DFT results

When gaseous GaH2I (name: dihydridoiodogallium) is calculated with ωB97M-V without VV10//ωB97X-D3(BJ) (remark: not checked against measurements), the mean static electronic polarizability volume α′ is 9.84 Å^3.
When gaseous WSCl (name: chlorosulfidotungsten) is calculated with ωB97M-V//ωB97X-D3(BJ) (remark: a ground state's spin is unsure), the E(anion, optimized) − E(anion, neutral geometry) is -0.15 eV.
When a Mo_{B} center in cubic BAs (F-43m) (q = +1, S = 2/2, without phonon–carrier scattering, n_def = 1×10²⁰ cm⁻³) is calculated with PBEsol (partly with r2SCAN force constants) + T-matrix and Boltzmann transport (remark: the same calculation in r2SCAN missed its lab check on dopants that give free carriers; leaves out scattering by the defect's spin or reorientation; from a small supercell, whose images affect the defect strongly), the ⟨τ_ph-def⁻¹⟩ at 1.5 THz is 2.7 ns⁻¹, the ⟨τ_ph-def⁻¹⟩ at 2 THz is 66 ns⁻¹, the ⟨τ_ph-def⁻¹⟩ at 3 THz is 49 ns⁻¹, the ⟨τ_ph-def⁻¹⟩ at 4 THz is 130 ns⁻¹, the ⟨τ_ph-def⁻¹⟩ at 6 THz is 74 ns⁻¹ and the ⟨τ_ph-def⁻¹⟩ at 8 THz is 45 ns⁻¹.
We ran r2SCAN meta-GGA on P63mc ZnO containing 2.6×10²¹ cm⁻³ of H_O substitutional defects (6.25% of O sites) (neutral dopants in a periodic supercell, lattice constants fixed at the undoped r2SCAN values, 3m site symmetry, without SOC) (remark: not checked against measurements; another form is close in energy, and other methods may prefer it) and found that its change in VBM energy due to doping, with the host atom cores as reference is -0.048 eV, its Bloch spectral weight of the VB edge is 77 %, its atom-projected weight of H at the valence band edge E_V is 0.0 %, its change in CBM energy due to doping, with the host atom cores as reference is 0.370 eV, its spectral weight P_Km(k) of the conduction band edge state is 90 % and its H contribution to the conduction band minimum is 4.5 %.